Computed values

CoNi (Pmma), (111) surface by r2SCAN -> work function 4.76 eV
Mn$_3$CoPd$_2$(11$\bar{2}$0) (P$\bar{3}$m1, No. 164) by r2SCAN -> work function 4.35 eV
Ca$_2$Cu$_3$Zn$_8$Al$_6$(10$\bar{1}$1) (R$\bar{3}$m, No. 166) by r2SCAN -> work function 3.99 eV
Re$_4$Al$_3$(3$\bar{2}$$\bar{1}$2) (R$\bar{3}$, No. 148) by r2SCAN -> work function 4.59 eV
Pt$_2$B(111) (Pnnm, No. 58) by r2SCAN -> work function 5.51 eV
La$_5$Ni$_4$C$_4$(001) (I$\bar{4}$m2, No. 119) by r2SCAN -> work function 2.88 eV
ordered In$_{2.5}$Ga$_{0.5}$Pb$_2$(101) (P4/m, No. 83) by r2SCAN -> work function 3.94 eV
LiTi$_2$CO$_2$(01$\bar{1}$2) (P$\bar{3}$m1, No. 164) by r2SCAN -> work function 3.12 eV
LiRu$_7$N(100) (Cmc2$_1$, No. 36) by r2SCAN -> work function 1.64 eV
Ta$_2$W$_3$Si$_{10}$(11$\bar{2}$) (C2/m, No. 12) by r2SCAN -> work function 4.33 eV
Ca$_2$Rh$_3$Sb(11$\bar{2}$3) (R$\bar{3}$m, No. 166) by r2SCAN -> work function 3.58 eV
K$_2$Cu$_3$Se$_3$(10$\bar{1}$0) (P6$_3$/mcm, No. 193) by r2SCAN+rVV10 -> work function 3.84 eV